We ran PBE0 on disodium carbonate [Cc] and found that its net magnetization is 0.00 Bohr magnetons per atom.

When LuZn12 [I4/mmm] is calculated with DFT-r2SCAN, the net magnetization is 0.00 Bohr magnetons per atom.

We ran r2SCAN+rVV10 on Pb2(BO3)F [P321] and found that its net magnetization is 0.00 Bohr magnetons per atom.

We ran DFT-r2SCAN on Mg2HfRu2 [I4/mmm] and found that its net magnetization is 0.00 Bohr magnetons per atom.

When Y3Al5O12 garnet is calculated with DFT-r2SCAN, the net magnetization is 0.00 Bohr magnetons per atom.

When ZrAlGe [I4/mmm] is calculated with DFT-r2SCAN, the net magnetization is 0.00 Bohr magnetons per atom.

We ran r2SCAN+rVV10 on (HF)3(NF3) [P1] and found that its net magnetization is 0.00 Bohr magnetons per atom.

We ran r2SCAN+rVV10 on layered perovskite Sr2MoO4 and found that its net magnetization is 0.00 Bohr magnetons per atom.

We ran r2SCAN+rVV10 on NaBCl4 [I-42m] and found that its net magnetization is 0.00 Bohr magnetons per atom.

We ran DFT-HSE06 on Ca3GeO [C222_1] and found that its net magnetization is 0.00 Bohr magnetons per atom.

We ran r2SCAN+rVV10 on PtTe [R3m] and found that its net magnetization is 0.00 Bohr magnetons per atom.

We ran DFT-r2SCAN on YCH [C2/m] and found that its net magnetization is 0.00 Bohr magnetons per atom.